Computed values

gaseous LaEt2(OH), name: diethyl(hydroxo)lanthanum by ωB97M-V//ωB97X-D3(BJ) (remark: not checked against measurements) → vertical ionisation energy (VIE) 7.59 eV, IP_ad (cation rearranges during geometry optimization) 6.57 eV, electron affinity (adiabatic) 0.21 eV, negative-ion vertical detachment energy 0.44 eV
amorphous indium gallium zinc oxide (In:Ga:Zn = 1:1:4 in atomic ratio) with interstitial oxygen, mean over sites by HSE06 (relaxed in HSE06) (remark: a learned potential made the glass; not checked against measurements; it may sooner change its charge at some sites; a lower hop is often missed) → lowest single-hop barrier (charge -2, the spare oxide ion moves on) 0.72 eV
reaction Ru(CH2C(CH)CH2)(CO)3* → Ru(CO)3* + CH2C(CH)CH2* on Ru(0001) precovered with 12.6 O per nm², 1.59 nm² cell by rev-vdW-DF2 (remark: the barrier may be too high, as the path starts above the reactants' lowest state) → Ru–C distance in the transition state, breaking bond 3.20 Å, transition-state imaginary-mode wavenumber with immobile slab atoms, sign dropped 32 cm-1, net charge on the adsorbate at the saddle point (Bader partitioning) 0.50 e, zero-point vibrational energy correction to the forward reaction barrier -0.01 eV
polar o-HfO2 co-doped on the cation sublattice with Ba (3.12%) and Mo (3.12%), stress-free, one quasi-random Hf30BaMoO64 cell, uniform polarization reversal through the tetragonal structure by r²SCAN (remark: the same calculation in r2SCAN+rVV10 missed its lab check; real films switch at far lower fields) → intrinsic coercive field from the maximum slope of the switching path, forward 11.6 MV/cm, ideal coercive field from the steepest point of the switching energy profile, backward 11.7 MV/cm
thermal ALD of CoSi on Co/Si-terminated CoSi(100) from CoCp2, then SiCl4, then H2, doses: 10 Pa for 2 s then 100 Pa for 10 s then 100 Pa for 10 s, with 5 s purges by a mean-field microkinetic model on rev-vdW-DF2 (worse than guessing on published processes) (remark: this model missed its lab check; growth from the precursor alone may be false; the model has no sink for the precursor's carbon, so any that stays limits growth; self-limited growth; the deposit may be partly another silicide or the metal) → net Co deposition per ALD cycle at 400 °C 1.8 atoms/nm², net Si deposition per ALD cycle at 400 °C 1.6 atoms/nm²
the aqueous cleavage of the Si-O bond of Si(OH)2-O in the ring Si(OH)2O(SiH2O)4 (a cluster model of SiO2) by HF with H3PO4, 3 further explicit waters, etchant at 1 mol/L, its parts already together, associative path by B3LYP-D4/C-PCM (remark: this method missed its lab check) → increase in Gibbs energy at 25 °C across the pair of points setting the barrier in ωB97M-V 47.6 kJ/mol
gaseous NH2F, name: fluoroamine by binary-encounter-Bethe (BEB) theory on G0W0 levels//ωB97X-D3(BJ) (remark: not checked against measurements) → Maxwellian electron-impact ionization rate coefficient at Te = 2 eV 3.2e-17 m³/s, Maxwellian electron-impact ionization rate coefficient at Te = 3 eV 3.5e-16 m³/s, Maxwellian electron-impact ionization rate coefficient at Te = 5 eV 2.9e-15 m³/s, Maxwellian electron-impact ionization rate coefficient at Te = 10 eV 1.9e-14 m³/s
monoclinic HfO2 [P21/c, No. 14], Ni(i), net spin 1 μB at charge -1 and 0 μB at charge -2 by HSE06 (remark: one charge is never the lowest (negative U); a lower electronic state was found; one vibration describes it poorly; the host also self-traps holes; such values missed their lab check) → PL FWHM (0 K, hole capture, initial charge -2) 0.44 eV
N adsorbed on clean Mo(211), coverage 12.4 nm⁻², 0.97 nm² cell by r2SCAN+rVV10 (remark: a rebuilt layer, which a real surface needn't reach; r2SCAN+rVV10's magnetism here may be an artefact) → number of back bonds broken in the simulation cell 3
polar o-Hf0.5Zr0.5O2 with 6.25% of the cations replaced by Er and 1.56% of the O sites left vacant as compensation, (111) film at -2% biaxial strain, one quasi-random Hf15Zr15Er2O63 cell, uniform polarization reversal through the tetragonal structure by LDA (remark: not checked against measurements) → polarization reversal barrier 37.7 meV per formula unit, total energy change on polarization reversal with the dopant configuration frozen 15.8 meV per formula unit, ferroelectric polarization Ps along c, half of the total reversal 2P_s 54.2 μC/cm2
amorphous In-Ga oxide (In:Ga = 1:5), O atom (bonded to 3 Ga at 1.84 to 1.89 Å) (the higher in coupling of 2 such), defect-free, quenched sample 8 by LAK on r2SCAN geometries (remark: such values missed their lab check; a learned potential made the glass) → oxygen-17 quadrupolar coupling C_Q 4.27 MHz
amorphous InGaZnO_x (In/Ga/Zn molar ratio 10/1/1), In atom (bonded to 5 O; 3.59 Å from the defect) at an O vacancy (charge +2; the missing O was bonded to 4 In; nearest metals In at 2.1 Å, In at 2.4 Å, In at 2.4 Å, In at 2.7 Å and In at 3.6 Å) by r²SCAN (remark: such values missed their lab check, which had only other elements; a learned potential made the glass; the sign means little, as η is near 1) → ¹¹⁵In C_Q -121 MHz, EFG tensor asymmetry 0.97
zinc-blende GaAs [F-43m], Zn on Ga's site next to a vacancy of As, net spin 1 μB at charge -1 and 0 μB at charge -2 by HSE06 (remark: one charge is never the lowest (negative U); one vibration describes it poorly; such barriers missed their lab check, and real ones can be far lower) → ΔEb for electron capture, q = -1 (classical, from potential energy curves along the configuration coordinate) 0.05 eV, Marcus barrier height for electron trapping at the defect with charge -1 0.02 eV
Zn2SnO4 [P4122, No. 91], Co(Sn) by DD-RSH-CAM (remark: this charge state isn't settled) → nearest-neighbor Co-O distance (charge state +3) 1.85 Å, displacement of Co from the lattice site in charge state +3 0.64 Å, nearest-neighbor Co-O distance (charge state +1) 1.93 Å, displacement of Co from the lattice site in charge state +1 0.13 Å, nearest-neighbor Co-O distance (charge state 0) 1.89 Å, displacement of Co from the lattice site in charge state 0 0.11 Å
ordered Mg0.125Zn0.875Se [F-43m, No. 216], Pb(Mg), an ordered alloy by r²SCAN → nearest-neighbor Pb-Se distance (charge state +1) 2.74 Å, displacement of Pb from the lattice site in charge state +1 0.03 Å, nearest-neighbor Pb-Se distance (charge state 0) 2.85 Å, displacement of Pb from the lattice site in charge state 0 0.23 Å
bare Pt(111), band of the Pt-O stretch of O bonded to Mo and Pt (mixed with the skeletal bend at Mo bonded to Cl, two O and three Pt; one mode per cell) at the reacting site after the step MoO2Cl2 → MoO2Cl* + Cl*, 1.1 nm² cell by GGA-PBEsol (remark: such values missed their lab check in r2SCAN+rVV10; the product may have lower forms) → harmonic vibrational wavenumber ν̃ 370 cm-1
Cl-terminated Si(100)-(2×1) (one Cl per dimer atom), etch step (*Si)2(*SiCl)CCl → the surface without it + CCl2(g) (CCl2 leaving, with its neighbour's Cl; C in place of the reacting Si atom), 1.18 nm² cell by rev-vdW-DF2//r2SCAN+rVV10 (remark: r2SCAN+rVV10 missed its lab check on desorption; for the first to leave a perfect terrace; other bonds change too) → reaction energy ΔE with the products at infinite separation 6.85 eV
alpha-cristobalite SiO2 (101) surface carrying 4.9 × 10¹⁴ single silanols/cm², band of the O-H stretch of weakly hydrogen-bonded OH bonded to Si (3 modes per cell) at the reacting site after the step O-SiMe3* + Si2Cl6 → O-Si(SiCl3)Cl2* + SiMe3Cl (earlier: SiMe3(NMe2) binds at O-H and loses NMe2 as HNMe2; SiCl3 = trichlorosilyl), 1.6 nm² cell by GGA-PBEsol (remark: not checked against measurements; the product may have lower forms; rough, from few k-points) → IR band intensity per simulation cell (sum over both field directions parallel to the surface) 1200 km/mol
gas-phase protolysis Ni(CH2CHCH2)Cp + CH3C(O)OH → Ni(CH3C(O)O)Cp + CH3CHCH2 by r2SCAN-D4//ωB97X-D3(BJ) (remark: the same calculation in ωB97M-V missed its lab check on transition metals' reaction enthalpies) → enthalpy of reaction at 298 K -8.5 kJ/mol
gaseous Ru(EtCp)(dmpd), name: (2,4-dimethylpentadienyl)(ethylcyclopentadienyl)ruthenium (DER) by G0W0@ωB97X-D3(BJ)//ωB97X-D3(BJ) (remark: not checked against measurements) → binding energy of occupied level 19, counted from the highest, with levels of like energy grouped 15.3 eV, binding energy of occupied level 20, counted from the highest, with levels of like energy grouped 15.8 eV, binding energy of occupied level 21, counted from the highest, with levels of like energy grouped 16.8 eV, binding energy of occupied level 22, counted from the highest, with levels of like energy grouped 17.5 eV, binding energy of occupied level 23, counted from the highest, with levels of like energy grouped 17.9 eV, binding energy of occupied level 24, counted from the highest, with levels of like energy grouped 18.4 eV
interstitial H near the interface of Si3N4 on the polar faces of Al0.25Ga0.75N, 5.7 Å into the amorphous Si3N4 from interface 2, the N face, (000-1), of Al0.25Ga0.75N against Si3N4, bonded to 1 N at charge +1, bonded to 1 Si at charge -1, Fermi level at the VBM of Al0.25Ga0.75N, against H2 molecules by HSE06 (remark: one site in one model; its rebonding leaves an atom further out short of a bond; the H stays a proton, with its electrons on the stack's own atoms; not checked against measurements) → defect formation energy in charge state 0 2.23 eV
gaseous Li(MeCp), name: (methylcyclopentadienyl)lithium by G0W0@ωB97X-D3(BJ)//ωB97X-D3(BJ) (remark: not checked against measurements) → binding energy of occupied level 8, counted from the highest, with levels of like energy grouped 14.2 eV, binding energy of occupied level 9, counted from the highest, with levels of like energy grouped 16.0 eV, binding energy of occupied level 10, counted from the highest, with levels of like energy grouped 16.9 eV, binding energy of occupied level 11, counted from the highest, with levels of like energy grouped 17.3 eV, binding energy of occupied level 12, counted from the highest, with levels of like energy grouped 20.7 eV, binding energy of occupied level 13, counted from the highest, with levels of like energy grouped 21.6 eV
rutile TiO2–GeO2 with (101) superlattice ordering, 3 and 1 cation planes in turn, stress-free, space group P21/c, the ideal rutile cell's axes by LDA (remark: not checked against measurements) → lattice parameter a 4.507 Å, b 4.502 Å, unit-cell dimension c 2.920 Å, V/Z 29.63 Å³, maximum lattice angle deviation from 90° 0.1 degrees
first transition state in the aqueous cleavage of the Si-Si bond of SiH(SiH3)2-SiH3 (a cluster model of silicon) by F⁻, 4 further explicit waters, etchant at 1 mol/L, associative path; at this point: Si-F forms by ωB97M-V/SMD//B3LYP-D4 → WBI of the Si–Si bond to the leaving group 0.87, q_IAO(central Si) 0.24 e, IAO charge on the leaving Si 0.24 e, Wiberg index for the partially formed Si-F bond 0.18
clean 2×1-reconstructed Ge(001) surface, band of the antisymmetric deformation of CH3 bonded to Si (2 modes per cell) at the reacting site after the step SiH3CH3(g) → SiH2CH3* + H* (at the two atoms of one dimer (bare Ge and bare Ge)), 2.6 nm² cell by GGA-PBEsol (remark: not checked against measurements; the product may have lower forms) → absolute IR intensity A per cell (E-field perpendicular to the surface) 4.7 km/mol
V on Ta's site in amorphous Ta50N32O18, mean over sites by RPBE on r2SCAN geometries (remark: not checked against measurements; a learned potential made the glass) → E_f of the substitutional defect relative to bulk V and bulk Ta -0.35 eV
Si2CN4 [Aea2, No. 41], Hf(Si) by DD-RSH-CAM (remark: spin-orbit coupling matters here, and is left out; less sure for a partly filled d or f shell; the carriers may be the host's own; a charge may not be stable) → E(-2/0) - E_VBM 5.86 eV, E_CBM - E(-2/0) 1.60 eV
O-deficient orthorhombic Pca2_1 Hf0.25Zr0.75O2 with uncompensated vacancies on 3.12% of the O sites, stress-free, one quasi-random Zr24Hf8O62 cell, uniform polarization reversal with oxygen crossing the cation planes, through Pbcm by r2SCAN+rVV10 (remark: not checked against measurements; a harder search found a lower structure) → polarization reversal barrier 120.6 meV per formula unit, total energy change on polarization reversal with the dopant configuration frozen 3.5 meV per formula unit
the aqueous cleavage of the Si-H bond of SiH(SiH3)2-H (a cluster model of silicon) by HF, 2 further explicit waters, etchant at 1 mol/L, associative path by ωB97M-V/SMD//B3LYP-D4 (remark: this method missed its lab check) → largest free energy barrier at 25 °C measured from the reactants or any preceding minimum 114.8 kJ/mol, common logarithm of the transition-state theory (TST) rate per bond per second in 1 molar etchant at 25 °C -7.3, per-bond log_10(k_TST/L mol⁻¹ s⁻¹) at 25 °C in the dilute limit -7.3
InGaZnO4 [P2/m, No. 10], (V(Zn)–Mg(Zn)) defect complex, with its cations ordered, net spin 1 μB at charge -1 and 0 μB at charge -2 by DD-r2SCAN (remark: one charge is never the lowest (negative U)) → E(-2/-1) - E_VBM 1.81 eV, E_CBM - E(-2/-1) 2.28 eV
bare (010) face of beta-Ga2O3, surface Ga atom (bonded to 3 O, and to Cl of the adsorbate; level with the adsorbate-free surface's top heavy atom) beside reacted Cl2 (split into Cl (on O) and Cl (on Ga)), coverage 0.73 per nm² by HSE06 ΔSCF on r2SCAN+rVV10 geometries (remark: its lab check passed, but had no case like this; the surface is metastable, as it has a lower form; its calibration, in a metal, may not carry over; other products may be lower) → BE(Ga 2p3/2) relative to E_vac of the surface prior to adsorption (single-line experimental calibration) 1124.27 eV
amorphous InGaZnO_x (In/Ga/Zn molar ratio 1/1/2), O atom (neighbours Ga at 1.82 Å (which has 4 O), Zn at 2.06 Å (4 O), Zn at 2.06 Å (4 O), Zn at 2.07 Å (4 O)), defect-free, quenched sample 7, 1 eV broadening, energy scale calibrated to ZnO's measured peak by LAK with a full core hole on r2SCAN geometries (remark: such values missed their lab check; a learned potential made the glass) → oxygen K-edge photoabsorption onset (defined by σ reaching 0.25 Mb) 532.14 eV, center of gravity of the O K-edge absorption from 528 to 548 eV 538.81 eV, energy of the 1st of 3 peaks in the oxygen K-edge X-ray absorption spectrum 534.8 eV, O K-edge absorption peak energy (2nd of 3 peaks) 539.4 eV, O K-edge XANES peak position (peak 3 of 3) 543.9 eV